Crystal  Space group  Theory  Remark  Energy relative to the composition-weighted average of Nb₆CuP₂ and Nb₆CuAs₂ in their P6̄2m forms [meV/atom]
Nb₆CuAsP  P6̄, No. 174  PBEsol  doubtful: the cell and its end members may not have kept one structure  -23.55